When TaMo4Sb4 (I4/m) is calculated with r2SCAN, the bulk modulus is 126 GPa.
We ran PBE on LaPt2Ga (Cmcm) and found that its bulk modulus is 115 GPa.
When CaZn(CO3)2 (I-42d) is calculated with r2SCAN, the bulk modulus is 79 GPa.
When GdScSb (P4/nmm) is calculated with r2SCAN, the bulk modulus is 70 GPa.
When GdIn3 (Pm-3m) is calculated with r2SCAN, the bulk modulus is 60 GPa.
We ran r2SCAN on NaBSe2 (Pmna) and found that its bulk modulus is 16 GPa.
When IrOsSbTe3 (P21) is calculated with r2SCAN, the bulk modulus is 136 GPa.
When LaPdIn4 (Cmcm) is calculated with r2SCAN, the bulk modulus is 71 GPa.